Calculated properties

r²SCAN+rVV10 predicts that a surface O atom (bonded to H and Ga, and to Ti of the adsorbate; 0.9 Å below the adsorbate-free surface's top heavy atom) beside the adsorbed product of the step O-H* + TiCl4 → O-TiCl3* + HCl on amorphous InGaZnO4 with 6.9 OH per nm² (coverage 0.86 per nm²) (remark: one small patch, and a learned potential made the glass; the surface is metastable, as it has a lower form; the product may have lower forms) has an O-H bond distance of 0.97 Å, an O-Ga bond distance of 1.94 Å and an O–Ti bond length to the adsorbate of 2.03 Å.

r²SCAN+rVV10 gives a surface O atom (bonded to H and Si, and to Y of the adsorbate; 0.1 Å above the adsorbate-free surface's top heavy atom) beside intact adsorbed Y(MeCp)3 on low-cristobalite SiO$_2$ (101) facet terminated by single silanols at 4.9/nm² (adsorbed at a surface density of 0.61 × 10¹⁴ per cm²) an O-H bond distance of 0.97 Å, an O-Si bond distance of 1.64 Å and an O–Y bond length to the adsorbate of 2.47 Å.

r²SCAN+rVV10 predicts that a surface O atom (bonded to H and 2 Al, and to Al of the adsorbate; donating an H bond to O; 0.1 Å below the adsorbate-free surface's top heavy atom) beside the adsorbed product of the step O-AlMe2* + O3 → O-AlMe(OOOMe)* (earlier: AlMe3 monomer binds at O-H and loses Me as CH4) on hydroxylated α-Al$_2$O$_3$(0001) (15.3 bridging OH/nm²) (adsorbed at a surface density of 0.73 × 10¹⁴ per cm²) (remark: the product may have lower forms) has an O-H bond distance of 0.97 Å, a length of the shortest oxygen–aluminum bond of 1.87 Å, a max. O-Al bond distance of 1.93 Å, an O–Al bond length to the adsorbate of 2.23 Å and a length of the hydrogen bond donated to oxygen, measured between H and the acceptor of 1.87 Å.

r²SCAN+rVV10 predicts that an O atom (bonded to H and O; donating an H bond to O) of intact adsorbed H2O2 on hydroxylated monoclinic HfO2(-111), with 2.3 terminal OH and 2.3 bridging OH per nm² (coverage 0.76 per nm²) has an O-H bond distance of 0.98 Å, a bond length d(O-O) of 1.45 Å, a length of the hydrogen bond donated to oxygen, measured between H and the acceptor of 1.99 Å and a Δz above the uppermost heavy atom of the adsorbate-free surface of 1.1 Å.

r²SCAN+rVV10 predicts that an O atom (bonded to H and C; accepting an H bond from O, donating an H bond to O) of intact adsorbed hexafluoroacetylacetone (enol) on O/TiN(111) (1 ML in bulk-continuation N sites, 1/3 of the O present as OH) (adsorbed at a surface density of 1.08 × 10¹⁴ per cm²) (remark: an idealized termination; a bond of the surface opens) has an O-H bond distance of 0.98 Å, an O-C bond distance of 1.36 Å, a d(H···A) of the H-bond accepted from O of 1.94 Å, a length of the hydrogen bond donated to oxygen, measured between H and the acceptor of 1.89 Å and a Δz above the uppermost heavy atom of the adsorbate-free surface of 2.5 Å.

r²SCAN+rVV10 gives a surface O atom (bonded to H and Zn, and to In of the adsorbate; donating an H bond to O; 0.5 Å above the adsorbate-free surface's top heavy atom) beside the adsorbed product of the step O-H* + InMe3 → O-InMe2* + CH4 on hydroxylated wurtzite ZnO(0001) surface with 5.6 OH per nm² in bridge sites (adsorbed at a surface density of 0.92 × 10¹⁴ per cm²) (remark: the slab has an unscreened polarization field; the product may have lower forms) an O-H bond distance of 0.97 Å, an O-Zn bond distance of 1.96 Å, an O–In bond length to the adsorbate of 2.18 Å and a length of the hydrogen bond donated to oxygen, measured between H and the acceptor of 2.06 Å.

r²SCAN+rVV10 gives a surface O atom (bonded to H and 3 Mg, and to Al of the adsorbate; donating an H bond to O; 0.3 Å above the adsorbate-free surface's top heavy atom) beside intact adsorbed AlMe3 on hydroxylated MgO(111) surface with 13.1 bridging OH groups per nm² (adsorbed at a surface density of 1.09 × 10¹⁴ per cm²) an O-H bond distance of 0.98 Å, a length of the shortest oxygen–magnesium bond of 2.20 Å, a max. O-Mg bond distance of 2.32 Å, an O–Al bond length to the adsorbate of 1.90 Å and a length of the hydrogen bond donated to oxygen, measured between H and the acceptor of 1.97 Å.

r²SCAN+rVV10 gives an O atom (bonded to H and C, and to Si of the surface) of intact adsorbed iPrOH on pristine p(2×2)-reconstructed Si(100) with buckled dimers (adsorbed at a surface density of 0.85 × 10¹⁴ per cm²) an O-H bond distance of 0.97 Å, an O-C bond distance of 1.50 Å, an O(adsorbate)-Si(surface) bond distance of 1.86 Å and a Δz above the uppermost heavy atom of the adsorbate-free surface of 1.3 Å.

r²SCAN+rVV10 gives an O atom (in a molecule with no bond to the surface; bonded to H and C; donating an H bond to N) of intact adsorbed HCOOH on β-Si$_3$N$_4$(0001) surface with 6.0 NH$_2$ and 6.0 NH groups per nm² (adsorbed at a surface density of 0.67 × 10¹⁴ per cm²) an O-H bond distance of 1.07 Å, an O-C bond distance of 1.31 Å, a length of the hydrogen bond donated to nitrogen, measured between H and the acceptor of 1.52 Å and a Δz above the uppermost heavy atom of the adsorbate-free surface of 2.1 Å.

r²SCAN+rVV10 predicts that an O atom (bonded to H and C, and to Rh of the surface) of intact adsorbed iPrOH on clean Rh(111) (adsorbed at a surface density of 1.01 × 10¹⁴ per cm²) has an O-H bond distance of 0.97 Å, an O-C bond distance of 1.46 Å, an O(adsorbate)-Rh(surface) bond distance of 2.22 Å and a Δz above the uppermost heavy atom of the adsorbate-free surface of 2.3 Å.

r²SCAN+rVV10 gives a surface O atom (bonded to H and Si, and to Hf of the adsorbate; donating an H bond to O; level with the adsorbate-free surface's top heavy atom; one of 2 alike) beside the adsorbed product of the step O-H* + Hf(NMe2)4 → O-Hf(NMe2)3* + HNMe2 on (0001) surface of 4H-SiC with every top-layer Si atom terminated by a single OH (adsorbed at a surface density of 1.02 × 10¹⁴ per cm²) (remark: an idealized termination; the product may have lower forms) an O-H bond distance of 0.98 Å, an O-Si bond distance of 1.69 Å, an O–Hf bond length to the adsorbate of 2.37 Å and a length of the hydrogen bond donated to oxygen, measured between H and the acceptor of 1.97 Å.

r²SCAN+rVV10 gives an O atom (bonded to H and C, and to Ni of the surface) of intact adsorbed EtCOOH on bare (010) surface of NiSi (space group Pnma, b < a and b < c) (adsorbed at a surface density of 0.89 × 10¹⁴ per cm²) (remark: the thin slab distorts; the surface is metastable, as it has a lower form; at best metastable, as a reacted form is lower; a bond of the surface opens) an O-H bond distance of 0.98 Å, an O-C bond distance of 1.48 Å, an O(adsorbate)-Ni(surface) bond distance of 2.08 Å and a Δz above the uppermost heavy atom of the adsorbate-free surface of 1.7 Å.